clean Mo(110), reaction SiMe3(NEt2) → C7H18NSi* + H* (by C-H scission; SiMe3(NEt2) = (diethylamino)trimethylsilane), 1.12 nm² cell by rev-vdW-DF2//r2SCAN+rVV10 (remark: not checked against measurements) => final-state energy with products adsorbed, relative to reactants at infinite separation -1.54 eV
a-MoO$_3$ surface (4.1 OH nm⁻²) representing the native oxide of molybdenum, reaction OH* + AcOH → OAc* + H2O (AcOH = acetic acid), 1.46 nm² cell by rev-vdW-DF2//r2SCAN+rVV10 (remark: not checked against measurements; one patch of a glass that a learned potential made) => final-state energy with products adsorbed, relative to reactants at infinite separation -0.46 eV, net reaction energy with reactants and products at infinite separation 0.04 eV, desorption energy E$_{des}$ of the gas-phase product 0.50 eV
a-SiN:H ([H] = 20 at.%, cell composition Si$_{44}$N$_{62}$H$_{26}$), reaction Si-H + HBr → Si-Br + H2 of one molecule with one Si-H bond, at one 1.48 Å bond picked for a low transition state, with the attacked Si bonded to H at 1.48, N at 1.72, N at 1.73 and N at 1.75 Å, and the leaving H to 1 Si by PBE0-D3(BJ) on r2SCAN+rVV10 geometries (remark: the same calculation in r2SCAN+rVV10 missed its lab check on reaction energies; the glass is a bond-switching model) => ΔE$_{rxn}$ (vs. free molecule + empty glass, by-product removed to the gas phase, negative = favourable) -0.92 eV
elementary step CH$_3$CHCH$_2$* + * → CH$_3$CHCH* + H* on Ir(111) by rev-vdW-DF2 (remark: not checked against measurements) => energy change of the surface reaction, each species adsorbed on its own -0.23 eV
amorphous SiO$_2$ with 4.1 OH/nm², reaction O-[C5H13O2Si]* + RuCp2 → O-Ru(C5H5)* + [C5H13O2Si]C5H5 (RuCp2 = bis(cyclopentadienyl)ruthenium) at a full inhibitor layer of trimethoxy(propyl)silane (bound by Si(nPr)(OMe)3 + H* → SiC5H13O2* + CH4O; 2.8 per nm²), less one molecule per cell,, 1.45 nm² cell by optB88-vdW//r2SCAN+rVV10 (remark: not checked against measurements; one patch of a glass that a learned potential made; the separated products may be too high; the slab has a lower form) => net reaction energy with reactants and products at infinite separation 3.37 eV
elementary step Al(CH$_3$)F$_2$* + * → Al(CH$_3$)F* + F* on W(110) by optB88-vdW//rev-vdW-DF2 (remark: this method puts whole depositions too far uphill) => energy change of the surface reaction, each species adsorbed on its own 0.58 eV
CHNH$_2$* → NH$_2$* + CH* on Ru(10$\bar{1}$5) by RPBE//rev-vdW-DF2 (remark: not checked against measurements) => energy change of the surface reaction, each species adsorbed on its own -1.11 eV
COH* → OH* + C* step on the tetragonal MoSi$_2$(112) surface with Si termination by r2SCAN+rVV10//rev-vdW-DF2 (remark: not checked against measurements; the surface itself rearranges) => energy change of the surface reaction, each species adsorbed on its own -1.02 eV
otherwise bare Si(001)-(2×1), reaction F* + H* → HF(g) (recombinative desorption) at neighbouring atoms of two dimers in one row (Si-F and Si-H), 2.36 nm² cell by HSE06-D3(BJ)//r2SCAN+rVV10 (remark: not checked against measurements) => reaction energy to the separated products 2.73 eV, pre-desorption reaction energy (to adsorbed products) 2.63 eV, desorption energy E$_{des}$ (gaseous product) 0.10 eV
amorphous HfO$_2$ with 6.7 OH/nm², reaction O-H* + HfCp2Me2 → O-Hf(C5H5)Me2* + CpH (HfCp2Me2 = bis(cyclopentadienyl)dimethylhafnium) at a full inhibitor layer of (dimethylamino)trimethylsilane (bound by SiMe3(NMe2) + H* → SiC3H9* + C2H7N; 2.5 per nm²), 1.19 nm² cell by r2SCAN+rVV10 (remark: not checked against measurements; one patch of a glass that a learned potential made) => final-state energy with products adsorbed, relative to reactants at infinite separation 0.94 eV, net reaction energy with reactants and products at infinite separation 1.24 eV
fluorinated α-Al2O3(0001), with 15.3 bridging F per nm², etch step *AlF3 + *O + HF(g) + H2O(g) → *AlF3-F + *O-H + H2O(g) (HF splitting its H-F bond over AlF3 and O, with H2O as the proton's relay), 1.37 nm² cell by RPBE//r2SCAN+rVV10 (remark: not checked against measurements; a surface atom is also pulled from its site) => reaction energy ΔE$_r$ (free reactants → free products) 0.27 eV, energy of the adsorbed products relative to the separated reactants -0.15 eV, desorption energy E$_{des}$ of the volatile product 0.43 eV
dissociation of adsorbed HI into adsorbed H and I on Al/Ni-terminated NiAl(110) by RPBE//rev-vdW-DF2 (remark: not checked against measurements) => energy change of the surface reaction, each species adsorbed on its own -1.32 eV
bare Cu(111), reaction MoCl5 → MoCl4* + Cl*, 0.88 nm² cell by r2SCAN+rVV10 (remark: not checked against measurements) => final-state energy with products adsorbed, relative to reactants at infinite separation -4.16 eV
bare TiN(100), reaction WF6 → WF5* + F* at a full inhibitor layer of acetylacetone (enol) (bound by Hacac → C5H7O2* + ½ H2; 3.4 per nm²), 1.78 nm² cell by r2SCAN+rVV10 (remark: not checked against measurements; a product has no bond to the surface, and might desorb; its electronic state is in doubt) => final-state energy with products adsorbed, relative to reactants at infinite separation -0.67 eV
the reaction Sc(acac)2* → Sc(acac)* + acac* on Sc/Si-terminated ScSi(010) (axes c < a < b), acac: acetylacetonate by r2SCAN+rVV10//rev-vdW-DF2 (remark: this method puts whole depositions too far uphill; the program warned about an electronic state) => energy change of the surface reaction, each species adsorbed on its own 1.86 eV
SiH$_3$CH$_3$(ads) → CH$_3$(ads) + SiH$_3$(ads) on Mo$_3$Si(110) with Si termination by r2SCAN+rVV10//rev-vdW-DF2 (remark: not checked against measurements) => energy change of the surface reaction, each species adsorbed on its own 0.16 eV